We ran DFT-LDA on an alpha-ThSiO4(110) slab (film thickness 7.6 Å) (remark: doubtful: it includes the strain energy of another functional's geometry) and found that its surface energy per unit area is 1.4 J/m². When a Ni2In3(0001) slab in P-3m1 (film thickness 10.6 Å) is calculated with DFT-LDA (remark: doubtful: it includes the strain energy of another functional's geometry), the surface energy per unit area is 1.3 J/m². When a rutile IrO2(001) slab (film thickness 6.3 Å) is calculated with WC (remark: doubtful: it includes the strain energy of another functional's geometry), the surface energy per unit area is 2.6 J/m². We ran GGA-PBEsol on a RuCuAl2(110) slab in Cmme (film thickness 6.4 Å) and found that its surface energy per unit area is 1.9 J/m². When a TaVO5(010) slab in P2_1/m (film thickness 9.3 Å) is calculated with GGA-PBEsol, the surface energy per unit area is 0.7 J/m². When the (100) surface of ZrTiO4 in I-4m2 (7.8 Å film) is calculated with SevenNet-0 (machine-learned potential), the surface energy per unit area is 0.6 J/m². We ran r2SCAN meta-GGA on a PtSn4(001) slab in Ccce (film thickness 12.8 Å) and found that its surface energy per unit area is 0.6 J/m². When an orthorhombic ZnGeN2(100) slab (film thickness 8.3 Å) is calculated with GGA-PBEsol (remark: doubtful: it includes the strain energy of another functional's geometry), the surface energy per unit area is 1.7 J/m². When the (11-20) surface of SnSi4C3Ge2 in P3m1 (6.9 Å film) is calculated with PW91 (remark: doubtful: it includes the strain energy of another functional's geometry), the surface energy per unit area is 0.5 J/m². When a TiGe2O6(001) slab in C2 (film thickness 17.6 Å) is calculated with optB88-vdW (remark: doubtful: it includes the strain energy of another functional's geometry), the surface energy per unit area is 0.6 J/m². When a PbSnSeTe(11-20) slab in R3m (film thickness 4.4 Å) is calculated with GGA-PBEsol, the surface energy per unit area is 0.3 J/m². We ran MACE-MPA-0+D3(BJ) (machine-learned potential) on a Rb2LiFeF6(11-20) slab in P-3m1 (film thickness 6.1 Å) and found that its surface energy per unit area is 0.4 J/m².